Simulation summary

[r2SCAN] Ag₅RhLa₆ (space group Cmmm): nearest neighbours (La–Rh) = 3.09 Å, nearest neighbours (La–Ag) = 3.16 Å
[HSE06] TiNF (titanium nitride fluoride) (space group Pmmn): computed least direct gap = 1.71 eV, computed band gap with spin-orbit coupling = 1.71 eV
[r2SCAN+rVV10] C₈H₂₀N₁₄Ni (space group P1̄): bulk modulus = 22 GPa
[r2SCAN] Mg2FeCoGe2 (space group Ibam): mean Bader basin volume (Mg) = 6.3 Å³, mean Bader basin volume (Fe) = 14.2 Å³, mean Bader basin volume (Co) = 14.3 Å³, mean Bader basin volume (Ge) = 27.4 Å³
[r2SCAN] Sn₃IrRh₂Sc₃ (space group P6̄2m): states at Fermi level with spin-orbit coupling = 0.60 per eV per atom
[r2SCAN] Pd₇Mg₃P₄ (space group C2/m): mean Bader charge (Mg) = 1.67 e, mean Bader charge (Pd) = -0.42 e, mean Bader charge (P) = -0.52 e
[r2SCAN+rVV10 shifted to the HSE06 gap] ScAg₂KCl₆ (space group R3): onset of direct absorption at 1 per μm = 4.15 eV, computed onset above band gap = 0.04 eV, onset of direct absorption at 10 per μm = 4.30 eV, direct absorption at 589 nm = 0.00 per μm, efficiency of an ideal solar cell 0.5 μm thick by direct absorption = 0.0 %
[r2SCAN] Au₆Cu₅Pd (space group Immm): states at the Fermi level per eV per atom of its element (Pd 4d) = 0.24, states at the Fermi level per eV per atom of its element (Cu 3d) = 0.097, states at the Fermi level per eV per atom of its element (Au 5d) = 0.092